Calculated properties

formula  symmetry  case  theory  remark  result
amorphous SiO2 with a surface OH density of 4.1 nm⁻²  -  N atom (in C6H16NSi; bonded to 2 C and Si; accepting an H bond from O) of the adsorbed product of the step O-H* + SiMe3(NEt2) → O-SiMe2(NEt2)* + CH4, surface concentration Γ = 0.69 nm⁻²  PBEsol ΔSCF on r²SCAN+rVV10 geometries  not checked against measurements; one small patch, and a learned potential made the glass; the surface is metastable, as it has a lower form; the product may have lower forms  core-level N 1s binding-energy shift (relative to N bonded to 2 C and Si in gaseous SiMe3(NEt2)) 0.67 eV
beta-Si3N4  P63/m  Sc on Si's site, charge -1, atom: N with 2 Si at 1.66 to 1.67 Å and 1 Sc at 1.99 Å, 2.0 Å from the defect  r²SCAN ΔSCF  such values missed their lab check  N 1s binding energy shift with respect to the corresponding site in the pristine bulk -1.89 eV; N 1s binding energy minus its site-averaged value in the defect-free lattice -1.79 eV; N 1s initial-state CLS vs. the equivalent site in defect-free bulk -1.76 eV; final-state contribution to the N 1s core-level shift relative to the same site in the perfect crystal -0.13 eV
bare m-HfO2(-111) surface  -  N atom (in C9H24HfN3; bonded to 2 C and Hf, and to Hf of the surface; one of 2 alike) of the adsorbed product of the step Hf(NEtMe)4 → Hf(NEtMe)3* + NEtMe*, surface concentration Γ = 0.76 nm⁻²  PBEsol ΔSCF on r²SCAN+rVV10 geometries  not checked against measurements; the product may have lower forms  N 1s core-electron binding energy (CEBE) relative to that of N with 2 C and one Hf as bonded neighbors in the free TEMAH molecule 0.50 eV
wurtzite GaN  -  complex of As incorporated on the N sublattice and As incorporated on the N sublattice, charge 0, atom: N with 4 Ga at 1.91 to 1.95 Å, 3.4 Å from the defect  PBEsol ΔSCF on r²SCAN geometries  such values missed their lab check  change in nitrogen 1s binding energy from its perfect-crystal value -0.11 eV
bare Ru(0001)  -  N atom (in C6H18HfN3; bonded to 2 C and Hf, and to Ru of the surface; one of 2 alike) of the adsorbed product of the step Hf(NMe2)4 → Hf(NMe2)3* + NMe2*, coverage 0.99 per nm²  RPBE ΔSCF on r²SCAN+rVV10 geometries  not checked against measurements; the product may have lower forms  N 1s core-level shift relative to N bonded to 2 C and Hf in gas-phase Hf(NMe2)4 (adsorbate-free surface's work function added) 0.58 eV
amorphous Al2O3 with a surface OH density of 7.2 nm⁻²  -  N atom (bonded to 2 C and Si, and to Al of the surface) of intact adsorbed SiMe2(NMe2)2, surface concentration Γ = 0.90 nm⁻²  HSE06 ΔSCF on r²SCAN+rVV10 geometries  not checked against measurements; one small patch, and a learned potential made the glass; the surface is metastable, as it has a lower form  nitrogen 1s core-level shift (CLS) vs. the N atom with 2 C and one Si as nearest neighbours in the free SiMe2(NMe2)2 molecule 1.50 eV
clean (111) surface of iridium  -  N atom (bonded to H and 2 C, and to Ir of the surface) of intact adsorbed pyrrole, surface concentration Γ = 0.98 nm⁻²  r²SCAN ΔSCF on r²SCAN+rVV10 geometries  not checked against measurements  core-level N 1s binding-energy shift (relative to N bonded to H and 2 C in gaseous pyrrole, after adding the adsorbate-free surface's work function) -0.35 eV; initial-state part of the N 1s shift (relative to N bonded to H and 2 C in gaseous pyrrole, after adding the adsorbate-free surface's work function) 2.76 eV; final-state (screening) part of the N 1s shift (relative to N bonded to H and 2 C in gaseous pyrrole, after adding the adsorbate-free surface's work function) -3.11 eV